Calculated properties

r2SCAN ΔSCF on r2SCAN+rVV10 geometries run on hydroxyl-covered monoclinic HfO2(-111) with OH densities of 2.3 nm⁻² (terminal) and 2.3 nm⁻² (bridging), surface O atom (bonded to 2 H and Hf; donating an H bond to O; 0.1 Å above the adsorbate-free surface's top heavy atom) beside intact adsorbed SnCl4, at a coverage of 0.76/nm² (remark: its lab check passed, but had no case like this; a bond of the surface opens) finished: core-level O 1s binding energy (from the vacuum level of the adsorbate-free surface, calibrated to one measured line) = 538.83 eV, core-level O 1s binding-energy shift (relative to the substrate's own line) = 3.62 eV, initial-state part of the O 1s shift (relative to the substrate's own line) = 1.82 eV, final-state (screening) part of the O 1s shift (relative to the substrate's own line) = 1.80 eV